We ran Boltzmann equation in PET-MAD, on a structure that the potential relaxed and DFT didn't, with Cd's mass set to 65.4 on In₄CdP₄S (R3m, no. 160) (temperature: 300, grain: 20, mass of: Cd, mass: 65.4) and found that its share of the lattice thermal conductivity that is tunnelling between modes at 300 K by the Boltzmann equation in a learned potential, with one element's mass changed is 0.71 %, its share of the heat-carrying phonons' scattering that is by four-phonon collisions at 300 K by the Boltzmann equation in a learned potential, with one element's mass changed is 26.8 %, its free path beyond which half of the heat is carried at 300 K by the Boltzmann equation in a learned potential, with one element's mass changed is 360.1 nm, its lattice thermal conductivity along a at 300 K by the Boltzmann equation in a learned potential, with one element's mass changed is 28.53 W/(m K), its lattice thermal conductivity along b at 300 K by the Boltzmann equation in a learned potential, with one element's mass changed is 28.53 W/(m K) and its lattice thermal conductivity along c at 300 K by the Boltzmann equation in a learned potential, with one element's mass changed is 22.10 W/(m K). When ZnTeO₄ (P2/c, no. 13) (temperature: 300, grain: 20, mass of: Zn, mass: 127.6) is calculated with Boltzmann equation in PET-MAD, on a structure that the potential relaxed and DFT didn't, with Zn's mass set to 127.6, the share of the lattice thermal conductivity that is tunnelling between modes at 300 K by the Boltzmann equation in a learned potential, with one element's mass changed is 3.92 %, the share of the heat-carrying phonons' scattering that is by four-phonon collisions at 300 K by the Boltzmann equation in a learned potential, with one element's mass changed is 7.3 %, the free path beyond which half of the heat is carried at 300 K by the Boltzmann equation in a learned potential, with one element's mass changed is 21.9 nm, the lattice thermal conductivity along a at 300 K by the Boltzmann equation in a learned potential, with one element's mass changed is 5.81 W/(m K), the lattice thermal conductivity along b at 300 K by the Boltzmann equation in a learned potential, with one element's mass changed is 4.31 W/(m K) and the lattice thermal conductivity along c at 300 K by the Boltzmann equation in a learned potential, with one element's mass changed is 5.65 W/(m K). When actinium phosphide (Fm3̄m, no. 225) (temperature: 300, mass of: P, mass: 74.9) is calculated with Boltzmann equation in PET-OMat, on a structure that the potential relaxed and DFT didn't, with P's mass set to 74.9, the share of the lattice thermal conductivity that is tunnelling between modes at 300 K by the Boltzmann equation in a learned potential, with one element's mass changed is 0.00 %, the share of the heat-carrying phonons' scattering that is by four-phonon collisions at 300 K by the Boltzmann equation in a learned potential, with one element's mass changed is 14.0 %, the free path beyond which half of the heat is carried at 300 K by the Boltzmann equation in a learned potential, with one element's mass changed is 36.6 nm, the lattice thermal conductivity along a at 300 K by the Boltzmann equation in a learned potential, with one element's mass changed is 9.39 W/(m K), the lattice thermal conductivity along b at 300 K by the Boltzmann equation in a learned potential, with one element's mass changed is 9.39 W/(m K) and the lattice thermal conductivity along c at 300 K by the Boltzmann equation in a learned potential, with one element's mass changed is 9.39 W/(m K).